{"compound": "orthorhombic CsPbSb", "space_group": "Imm2", "method": "r²SCAN+rVV10", "Debye average elastic wave velocity (vm) [km s⁻¹]": 1.30, "fastest elastic wave speed in any crystal direction [km s⁻¹]": 2.18, "slowest speed of sound in any crystal direction [km s⁻¹]": 1.01, "longitudinal acoustic impedance of the polycrystalline aggregate [MRayl]": 12.6, "Cahill's glass limit of the phonon thermal conductivity at room temperature [W/m·K]": 0.20}
{"compound": "tetragonal Yb₄Sb₂O", "space_group": "I4/mmm", "method": "r2SCAN", "remark": "metallic, and in good metals electrons carry most of the heat", "Debye average elastic wave velocity (vm) [km s⁻¹]": 2.27, "fastest elastic wave speed in any crystal direction [km s⁻¹]": 3.70, "slowest speed of sound in any crystal direction [km s⁻¹]": 1.82, "longitudinal acoustic impedance of the polycrystalline aggregate [MRayl]": 32.0, "Cahill's glass limit of the phonon thermal conductivity at room temperature [W/m·K]": 0.48}
{"compound": "hexagonal RbVCl₃", "space_group": "P6₃/mmc", "method": "r²SCAN+rVV10", "Debye average elastic wave velocity (vm) [km s⁻¹]": 1.63, "fastest elastic wave speed in any crystal direction [km s⁻¹]": 4.05, "slowest speed of sound in any crystal direction [km s⁻¹]": 0.86, "longitudinal acoustic impedance of the polycrystalline aggregate [MRayl]": 10.6, "Cahill's glass limit of the phonon thermal conductivity at room temperature [W/m·K]": 0.40}
{"compound": "trigonal NaLaAu₂Ge₂", "space_group": "P-3m1", "method": "PBE", "remark": "metallic, and in good metals electrons carry most of the heat", "Debye average elastic wave velocity (vm) [km s⁻¹]": 2.11, "fastest elastic wave speed in any crystal direction [km s⁻¹]": 4.00, "slowest speed of sound in any crystal direction [km s⁻¹]": 1.64, "longitudinal acoustic impedance of the polycrystalline aggregate [MRayl]": 31.0, "Cahill's glass limit of the phonon thermal conductivity at room temperature [W/m·K]": 0.50}